Computed values

Compound; Case; Functional; Remark; Result
clean (001) facet of monoclinic WO3; reaction TiCl4 → TiCl3* + Cl* (dissociative adsorption), 1.08 nm² surface cell; transition-state theory on ωB97M-V//r2SCAN+rVV10; r2SCAN+rVV10 missed its lab check on barriers; "log10 of the rate in s⁻¹ per unoccupied site for gas-phase reactant at 1 Torr crossing the barrier at 400 °C 4.0; log10 of the rate constant in s⁻¹ from the adsorbed state at 100 °C 6.2; log10 of the rate constant in s⁻¹ from the adsorbed state at 200 °C 7.5; log10 of the rate constant in s⁻¹ from the adsorbed state at 300 °C 8.4; log10 of the rate constant in s⁻¹ from the adsorbed state at 400 °C 9.0"
AlClI2* dissociation to AlI2* + Cl* on the Al/Co termination of CoAl(110), Cl-precovered at 6.6 nm⁻²; surface cell area 0.91 nm²; harmonic transition-state theory on r2SCAN+rVV10//rev-vdW-DF2; "the same calculation in rev-vdW-DF2 missed its lab check on clean surfaces' barriers; the energy of spin polarization is rev-vdW-DF2's; the layer rearranges into a higher form than its reference, and a lower one may exist; the program warned about an electronic state; no saddle was found on the path; the slab's lower magnetic state isn't used; may be too fast, as any rise to the separated fragments isn't counted"; "decadic logarithm of the forward rate coefficient in s⁻¹ at 200 °C 6.6; decadic logarithm of the forward rate coefficient in s⁻¹ at 300 °C 7.8; decadic logarithm of the forward rate coefficient in s⁻¹ at 400 °C 8.7"
GeSe2 in non-crystalline form; one HF molecule, at rest in the lowest-energy site of one cell, centered 2.86 Å from the nearest atom of the pristine glass, shortest contact H–Se 2.14 Å; r2SCAN+rVV10; a learned potential made the glass; "harmonic wavenumber ν̃ of the highest-frequency guest mode in a rigid glass matrix 3080 cm^-1; 2nd highest guest harmonic frequency in the frozen-host approximation 710 cm^-1; 3rd highest harmonic vibrational wavenumber of the guest in the rigid glass 640 cm^-1; guest harm. vib. freq. (4th highest, glass fixed) 210 cm^-1; guest harm. vib. freq. (5th highest, glass fixed) 130 cm^-1; guest harm. vib. freq. (6th highest, glass fixed) 70 cm^-1"
single layer Ge2SSe of SnS type (upper: Ge and S, lower: Ge and Se); paraelectric phase, on the ferroelectric lattice; r2SCAN+rVV10; "not checked against measurements; the gap closes away from the polar form, so it's sensitive to the k-mesh"; E − E_polar 757.12 meV per 4-atom cell
one N2 molecule on free-standing 1L 1H-WS2 with a closest-spaced pair of S vacancies, one in the upper and one in the lower face; bond-broken, chemisorbed state; r2SCAN+rVV10; one such state, which may not be the lowest; "center-of-mass distance from the midplane of the sheet 0.00 angstrom; in-plane separation between the molecular center of mass (COM) and the center of the defect 0.00 angstrom; Bader charge of the molecule's atoms together -1.85 e; smallest separation between nitrogen in the molecule and tungsten in the sheet 2.04 angstrom; N-N distance between the molecule's formerly bonded atoms 1.571 Å; maximal single-atom displacement in the host sheet 0.25 angstrom"
threefold-coordinated Ga with a dangling bond, bonded to two Sb and one O, near the interface of Al2O3 on the Ga-terminated GaSb(001) surface; 0.2 Å into the GaSb from interface 1, the upper cation-terminated (001) face of GaSb against Al2O3, total charge 0, reaction: Ga• + HF → Ga-F + H; LC-ωPBE; "one path at one site in one model; the released atom ends up bonded, not free; an end point may not be fully relaxed; more than one step, with one saddle converged; not checked against measurements"; transition-state energy, ETS, with the bare neutral dangling bond and HF in the gas phase as the energy zero 0.54 eV
greenockite (CdS); potassium in an interstitial position (K_i); HSE06; "a lower state may be missing; this method missed its lab check"; "most positive thermodynamically stable charge state 1 e; lowest stable charge state q 0.00 e"
wurtzite ZnO(10-10) face after fluorination to 11.9 F atoms per nm²; C atom (bonded to H and 2 C) of intact adsorbed acetylacetone (enol), θ = 0.75 nm⁻²; r2SCAN+rVV10; "the surface is metastable, as it has a lower form; at best metastable, as a reacted form is lower; a bond of the surface opens"; "d(C–H) 1.08 angstrom; shortest C–C bond 1.38 angstrom; longest C–C bond length 1.40 angstrom; height relative to the topmost heavy atom of the surface before adsorption 2.2 angstrom"